DFT results

## non-crystalline HfO₂ with 6.7 surface OH groups per square nanometer, tetrakis(dimethylamido)hafnium adsorbed on a full inhibitor layer of ethanol (bound by EtOH + OH* → C2H5O* + H2O; 5.9 per nm²), 1.19 nm² cell
ωB97M-V//r2SCAN+rVV10 results
remark: not checked against measurements; one patch of a glass that a learned potential made
E_ads of the molecule (negative = bound): -0.97 eV